Simulation summary

bare Cu(111) slab, one impact of a neutral 25 eV Kr atom, 0 K slab, normal-incidence trajectory whose line lies 0.71 Å and 1.90 Å from two Cu atoms at the top by r²SCAN molecular dynamics (remark: not checked against measurements; one trajectory, not a mean) => number of the slab's bonds left broken 0.00
clean Si(100)-p(2×2) (buckled dimers) + 10.2 Cl/nm², one impact of a neutral 25 eV Xe atom, incident at 0° to the surface normal, trajectory 1.55 Å and 1.81 Å from two Cl atoms at depths of 0.7 Å and 1.9 Å below the top respectively, 0 K slab by r²SCAN molecular dynamics (remark: not checked against measurements; one trajectory, not a mean) => number of the slab's bonds left broken (between the atoms that remain, after relaxing) 5, number of new bonds in the slab (between the atoms that remain, after relaxing) 5
bare Ru(0001) slab, one impact of a neutral 50 eV Ar atom, θi = 0°, aim point 0.1 Å off the centre of the largest gap between the top atoms, impact parameters 1.46 Å and 1.58 Å to two Ru atoms at the top, T = 0 K by r²SCAN molecular dynamics (remark: not checked against measurements; one trajectory, not a mean) => number of the slab's bonds left broken 0.00
rearranged form of amorphous Al2O3 with F, one impact of a neutral 5 eV H atom, incident along the normal, aimed at a point 0.1 Å from the highest Al atom, on a line that passes 0.84 Å from F 1.3 Å above the top and 0.10 Å from Al at the top, slab at 0 K by r²SCAN molecular dynamics (remark: not checked against measurements; one trajectory, not a mean; a learned potential made the glass) => number of the slab's bonds left broken 0.00
monolayer of WSe2, one impact of a neutral 35 eV Ar atom, incident along the normal, aimed at a point 0.1 Å from the middle of the widest gap between the top atoms, on a line that passes 1.81 Å from Se at the top and 1.94 Å from Se at the top, slab at 0 K by r²SCAN molecular dynamics (remark: not checked against measurements; one trajectory, not a mean) => number of the slab's bonds left broken 0.00